DFT results

Q: What does HSE12 give for the (010) facet of Sr$_5$CaO$_6$ [C2/m, monoclinic] (10.8 Å thick layer)?
A: The calculated smallest direct gap is 3.154 eV.